At the r2SCAN level, a bismuth substitutional on lanthanum (Bi_La) in hexagonal La₂O₃ (P3̄m1, trigonal) (charge-state-specific ground-state geometry) (remark: not checked against measurements) shows a defect relaxation volume in charge state +2 at E_F = E_VBM of 5.1 Å^3, a relaxation volume ΔV_rel of the +2 charge state, Fermi energy at the conduction band edge of 5.7 Å^3, a dE_f/dε_∥ ((001) biaxial strain, tension positive, charge state +2, E_F = E_VBM) of 158 meV/%, a rate of change of the formation energy with uniaxial-stress tensile strain along [100], q = +2, Fermi energy at the valence band edge, lowest value over orientations of 30 meV/% and a max ∂E_form/∂ε for [100] uniaxial stress, tension positive, maximum taken over orientations, charge state q = +2, ε_F = VBM of 30 meV/%. According to r2SCAN, Rh on Ta's site in θ-TaN (P-6m2) (remark: a doubtful electronic state; not checked against measurements) has an Ω_rel of 0.5 Å^3, a slope of the defect formation energy versus biaxial strain in the (001) plane (tensile positive) of -40 meV/% and a slope of defect formation energy vs. axial tensile strain, uniaxial stress in the [100] direction of -14 meV/%. At the DD-r2SCAN level, a nitrogen–silicon defect pair (Nᵢ–Si_Al) in wurtzite AlN (charge-state-specific ground-state geometry) (remark: not checked against measurements) shows a defect relaxation volume in charge state +1 at E_F = E_VBM of 7.2 Å^3, a relaxation volume ΔV_rel of the +1 charge state, Fermi energy at the conduction band edge of 14.2 Å^3, a dE_f/dε_∥ ((001) biaxial strain, tension positive, charge state +1, E_F = E_VBM) of -119 meV/%, a rate of change of the formation energy with uniaxial-stress tensile strain along [100], q = +1, Fermi energy at the valence band edge, lowest value over orientations of -91 meV/% and a max ∂E_form/∂ε for [100] uniaxial stress, tension positive, maximum taken over orientations, charge state q = +1, ε_F = VBM of 55 meV/%. At the r2SCAN level, a fluorine–phosphorus defect pair (Fᵢ–P_Si) in 4H-SiC (charge-state-specific ground-state geometry) (remark: the pair may not be bound; not checked against measurements) shows a defect relaxation volume in charge state +2 at E_F = E_VBM of 8.0 Å^3, a relaxation volume ΔV_rel of the +2 charge state, Fermi energy at the conduction band edge of 8.7 Å^3, a dE_f/dε_∥ ((001) biaxial strain, tension positive, charge state +2, E_F = E_VBM) of -73 meV/%, a rate of change of the formation energy with uniaxial-stress tensile strain along [100], q = +2, Fermi energy at the valence band edge, lowest value over orientations of -30 meV/% and a max ∂E_form/∂ε for [100] uniaxial stress, tension positive, maximum taken over orientations, charge state q = +2, ε_F = VBM of -28 meV/%. At the HSE06 level, a hydrogen–lithium defect pair (Hᵢ–Li_Ga) in beta-Ga₂O₃ (charge-state-specific ground-state geometry) (remark: not checked against measurements) shows a defect relaxation volume for q = 0 of 2.8 Å^3. According to DD-r2SCAN, an oxygen–oxygen defect pair (Oᵢ–Oᵢ) in low quartz (SiO₂) (charge-state-specific ground-state geometry) (remark: not checked against measurements) has a defect relaxation volume in charge state -2 at E_F = E_VBM of 36.8 Å^3, a relaxation volume ΔV_rel of the -2 charge state, Fermi energy at the conduction band edge of -4.5 Å^3, a dE_f/dε_∥ ((001) biaxial strain, tension positive, charge state -2, E_F = E_VBM) of -169 meV/%, a rate of change of the formation energy with uniaxial-stress tensile strain along [100], q = -2, Fermi energy at the valence band edge, lowest value over orientations of -112 meV/% and a max ∂E_form/∂ε for [100] uniaxial stress, tension positive, maximum taken over orientations, charge state q = -2, ε_F = VBM of -42 meV/%. At the r2SCAN level, chlorine at an interstitial site (Clᵢ) in Ta₂N (P3̄1m, trigonal) (a further low-energy site, Cl surrounded by 6 Ta and 8 N, offset 2.16 Å from the closest undisplaced Ta position) (remark: rough, from a coarse k-mesh) shows an Ω_rel of 13.6 Å^3. At the r2SCAN level, interstitial Mn in β-Si3N4 (P63/m) (in the lowest form on its migration path) (remark: a doubtful electronic state; not checked against measurements) shows a defect relaxation volume for q = 0 of 2.7 Å^3. At the HSE06 level, an aluminum substitutional on titanium (Al_Ti) in anatase (TiO₂) (charge-state-specific ground-state geometry) (remark: not checked against measurements) shows a defect relaxation volume in charge state -1 at E_F = E_VBM of -3.5 Å^3, a relaxation volume ΔV_rel of the -1 charge state, Fermi energy at the conduction band edge of -3.3 Å^3, a dE_f/dε_∥ ((001) biaxial strain, tension positive, charge state -1, E_F = E_VBM) of -15 meV/% and a dE_f/dε (uniaxial stress ∥ [100], tensile ε > 0, q = -1, E_F = E_VBM) of -6 meV/%. According to r2SCAN (VASP), Ge-site Se at the (111) ISF in Ge (Fd3̄m, cubic) (q = 0) has a V_rel (far from the fault) of 12.2 Å^3. According to r2SCAN, a cobalt–gallium defect pair (Coᵢ–Ga_Si) in diamond cubic Si (charge-state-specific ground-state geometry) has a defect relaxation volume for q = 0 of 4.6 Å^3, a rate of change of formation energy with (001) in-plane biaxial tensile strain at charge 0 of -35 meV/%, a rate of change of the formation energy with uniaxial-stress tensile strain along [110], q = 0, lowest value over orientations of -21 meV/% and a maximum ∂E_form/∂ε over orientations, uniaxial tension along [110] with lateral relaxation, charge state 0 of -12 meV/%. According to DD-r2SCAN, a nitrogen substitutional on oxygen (N_O) in tetragonal rutile SnO₂ (charge-state-specific ground-state geometry) (remark: not checked against measurements) has a defect relaxation volume in charge state -1 at E_F = E_VBM of 3.4 Å^3, a relaxation volume ΔV_rel of the -1 charge state, Fermi energy at the conduction band edge of -5.2 Å^3, a dE_f/dε_∥ ((001) biaxial strain, tension positive, charge state -1, E_F = E_VBM) of -59 meV/% and a dE_f/dε (uniaxial stress ∥ [100], tensile ε > 0, q = -1, E_F = E_VBM) of -12 meV/%.